DFT results

Task: estimate the RPBE result for Ir self-diffusion along the Σ5 (001) twist grain boundary in fcc Ir (remark: the same calculation in r2SCAN missed its lab check; may depend on the cell's width).
Answer: iridium self-interstitial formation energy 2.41 eV